Calculated properties

compound; space group; case; method; remark; ionisation energy [eV]
MgAg2TiS4(100) surface; I-4; 8.5 Å film; r2SCAN meta-GGA; -; 6.15
CsPdO6I(11-20) surface; P312; 7.7 Å film; DFT (PBEsol); -; 5.85
HfSnS4; Pmc21; two-dimensional structure, 1 layer; HSE06+D3; -; 7.26
CsHgBrI2(100) surface; P21/m; 7.8 Å film; r2SCAN meta-GGA; -; 6.05
SnHgS2(11-20) surface; P-3m1; 9.1 Å film; DFT-LDA; -; 5.57
Ga2S3; Cmc21; two-dimensional structure, 2 layers; HISS; -; 7.70
BiSbTe3; R3m; two-dimensional structure, 3 layers; rev-vdW-DF2; doubtful; 5.09
FeSbSe(010) surface; P21/c; 12.1 Å film; DFT-LDA; -; 4.86